Q: What does transition-state theory on ωB97M-V//r2SCAN+rVV10 give for tetrakis(dimethylamido)hafnium adsorbed on a full inhibitor layer of dichlorodimethylsilane (bound by SiMe2Cl2 + H* → SiC2H6Cl* + HCl; 2.6 per nm²) on a-Si₃N₄ with an areal density of 4.3 per nm² for NH₂ and 4.3 per nm² for NH (slab cell with a surface area of 1.16 nm²) (remark: not checked against measurements; one patch of a glass that a learned potential made; the slab has a lower form; with estimated vibrations)?
A: The Arrhenius activation energy of molecular desorption at 250 °C is 0.77 eV, the log10 of the molecular desorption rate constant in s⁻¹ at 150 °C is 9.9, the log10 of the molecular desorption rate constant in s⁻¹ at 250 °C is 11.7 and the log10 of the molecular desorption rate constant in s⁻¹ at 350 °C is 12.9.

Q: What does harmonic transition-state theory on optB88-vdW//rev-vdW-DF2 give for the reaction Ni(CH3CH(CH2)NC(CH3)NCH(CH3)CH3)(iPr-amd)* → Ni(iPr-amd)* + CH3CH(CH2)NC(CH3)NCH(CH3)CH3* on Al/Ni-terminated NiAl(110) (iPr-amd: N,N'-diisopropylacetamidinate) (remark: the same calculation in rev-vdW-DF2 missed its lab check on barriers)?
A: The lg(k_fwd/s⁻¹) at 200 °C is 9.8, the lg(k_fwd/s⁻¹) at 300 °C is 10.4, the lg(k_fwd/s⁻¹) at 400 °C is 10.8 and the log10 of the site-normalized backward rate constant in s⁻¹ at unit coverages, 300 °C is 7.8.